Simulation summary

1. Br1 F2 Na1 Sn1 in P2₁/m, No. 11, (001) surface, 7.7 Å thick: PBEsol ionization potential 5.65 eV
2. Cd2 Hg3 S2 Te3 in R3m, No. 160, (112̄0) surface, 8.8 Å thick: HISS ionization potential 5.94 eV
3. Ge1 Se4 Sn1 in P4̄2c, No. 112, (101) surface, 10.1 Å thick: PBEsol ionization potential 5.43 eV
4. HgZnSe2 in Cm, (010) surface, 10.3 Å film: PBEsol ionization potential 5.45 eV
5. AgSbS₂ (silver antimony disulfide) in P4mm, No. 99, (100) surface, 8.2 Å thick: WC ionization potential 4.92 eV
6. Ba1 Bi2 Mg2 in I4/mmm, No. 139, (101) surface, 13.2 Å thick: r2SCAN ionization potential 4.46 eV
7. Be1 Mg1 Se2 in P3m1, No. 156, (112̄0) surface, 9.7 Å thick: PBE0@PBE ionization potential 6.80 eV
8. 4H-SiC in P63mc, (10-10) surface, 5.3 Å film, hydrogen-capped: HSE06 ionization potential 5.73 eV
9. As1 Hg2 K2 Sb1 in P3m1, No. 156, (112̄0) surface, 4.7 Å thick: HSE06 ionization potential 3.69 eV
10. K2 Pb1 Se1 Te1 in P2₁/m, No. 11, (010) surface, 13.5 Å thick: HSE06 ionization potential 4.29 eV
11. ScOBr (scandium oxide bromide), Lu substituting for Sc (Lu_{Sc}) in a sheet, 1 in every 8 substituted: HSEsol (remark: doubtful) ionization potential 8.07 eV
12. Cs1 Pd1 Rb1 Se2 in Imm2, No. 44, (100) surface, 11.5 Å thick: HSE06 ionization potential 2.69 eV
13. Al1 Fe1 La2 O6 in I4/m, No. 87, (100) surface, 10.8 Å thick: HSE06 (remark: not the ground state) ionization potential 6.49 eV
14. Se8 Ti3 Zr1, freestanding sheet: LDA ionization potential 5.57 eV
15. LaScNiS3 in P21/m, (010) surface, 3.7 Å film: r2SCAN ionization potential 4.15 eV
16. Mg1 Pb2 S1 Se2 in Imm2, No. 44, (010) surface, 5.9 Å thick: PBEsol ionization potential 4.33 eV